[optB86b-vdW] trigonal HfZr₂O₆ [P3̄m1, #164], pressurized to 4 GPa: conduction-band effective mass = 0.89 m_0